Task: estimate the MACE-MPA-0 (machine-learned potential) result for tetragonal ordered Mg0.75Zn0.25O(110) (No. 123) (8.5 Å thick film).
Answer: surface energy 0.70 J/m2

Q: What does r²SCAN give for rhombohedral AlInPAs(11-20) (No. 160) (10.2 Å thick film) (remark: doubtful: it includes the strain energy of another functional's geometry)?
A: The surface energy is 0.72 J/m2.

Q: What does PET-MAD-S 1.6 (machine-learned potential) give for rhombohedral Ti4C3N(11-20) (No. 166) (4.6 Å thick film)?
A: The surface energy is 3.95 J/m2.

Q: What does GGA-PBE give for trigonal InBP2(11-20) (No. 156) (5.5 Å thick film)?
A: The mean distance to the nearest neighbour is 2.097 Å, the distance between the film's outermost nuclei is 4.329 Å and the shortest distance between two atoms is 1.907 Å.

Q: What does r²SCAN give for Co substituting for Pd in PtPdSi2 (Pmn21) (12.5% Co)?
A: The density of states within about 0.4 eV of the Fermi level is 0.249 states/eV per atom.

Task: estimate the GGA-PBEsol result for a neutral Al vacancy (VAl) in CsCl-type AlIr (in the aluminum-rich limit, using a cell of 64 atoms).
Answer: formation energy 1.66 eV

Task: estimate the DFT-LDA result for a neutral Te-on-Mo antisite (site 4 of 4) in Mo4Se7Te (P3m1) (48-atom cell, from the pure elements) (remark: doubtful: it includes the strain energy of another functional's geometry).
Answer: formation energy 5.31 eV

Q: What does GGA-PBEsol give for orthorhombic NiPtCo(010) (No. 44) (3.6 Å thick film)?
A: The mean distance to the nearest neighbour is 2.422 Å, the distance between the film's outermost nuclei is 1.738 Å and the shortest distance between two atoms is 2.386 Å.

Q: What does LAK give for Sr substituting for Ca (SrCa) (5-fold site) in tetragonal BiAlCa4 (No. 99) (1 out of 16) (remark: doubtful: it includes the strain energy of another functional's geometry)?
A: The substitution energy is -0.24 eV.

Task: estimate the GGA-PBE result for the (111) surface of PdSb2 (Pa-3) (3.7 Å film) (remark: doubtful: it includes the strain energy of another functional's geometry).
Answer: surface energy 0.36 J/m2

Task: estimate the LAK result for a neutral native Al interstitial (Al_i) in hexagonal Al3InC3 (No. 187) (supercell of 28 atoms).
Answer: density of states within about 0.4 eV of the Fermi level 0.111 states/eV per atom

Task: estimate the GGA-PBE result for monoclinic ordered MgS0.5Te0.5(010) (No. 8) (8.7 Å thick film).
Answer: theoretical smallest direct gap 2.376 eV

Q: What does PBE+D3 give for Mg3ZnTe4 (P-43m)?
A: The hole mass (harmonic mean over directions) is 0.359 m_e and the energy of mixing from ZnTe and MgTe in the F-43m structure is 11.08 meV/atom.

Task: estimate the GGA-PBE result for rhombohedral Ga2CS(11-20) (No. 160) (8.8 Å thick film).
Answer: electron affinity 4.28 eV

Q: What does PW91 give for In substituting for Ge (InGe) (next to 5 Ge and 5 W) in orthorhombic WGeSi (No. 38) (1 out of 8)?
A: The density of states within about 0.4 eV of the Fermi level is 0.235 states/eV per atom.

Task: estimate the GGA-PBE result for a 2D sheet of GaAl7Te4Se4.
Answer: electron affinity 3.62 eV

Q: What does DFT-LDA give for trigonal ZnCuO2 (No. 156)?
A: The density of states within about 0.4 eV of the Fermi level is 0.757 states/eV per atom.

Q: What does GGA-PBEsol give for a neutral In vacancy (VIn) (site 2 of 2) in orthorhombic AlIn2N3 (No. 36) (supercell of 24 atoms)?
A: The mean outward shift of the defect site's first shell of neighbours is 0.187 Å and the largest shift of a host atom is 0.209 Å.

Q: What does GGA-PBE give for orthorhombic CSi2(110) (No. 74) (6.4 Å thick film) (remark: doubtful: it includes the strain energy of another functional's geometry)?
A: The surface energy is 1.15 J/m2.

Task: estimate the r2SCAN+D3(BJ) result for a 2D sheet of rhombohedral bismuth selenide (No. 166) (2-layer).
Answer: electron affinity 5.02 eV

Q: What does RPBE give for a sheet of HfSnTeSSe2 (remark: doubtful)?
A: The electron affinity is 5.67 eV.

Task: estimate the r²SCAN result for Zn substituting for Al in Cu2InAlO4 (R-3m) (1 in 4).
Answer: lattice constant a 3.109 Å, lattice constant c 34.56 Å, mean distance from the doped site to its 6 nearest neighbours 2.142 Å and change in volume per atom 2.244 %

Q: What does GGA-PBEsol give for trigonal ordered Ga0.5Al0.5P(11-20) (No. 156) (3.8 Å thick film)?
A: The ionization energy is 5.90 eV.

Q: What does GGA-PBE give for tetragonal SnHfC2 (No. 115)?
A: The highest zone-centre vibration of the computed cell is 703.5 cm⁻¹ and the energy of mixing from HfC and SnC in the F-43m structure is 82.53 meV/atom.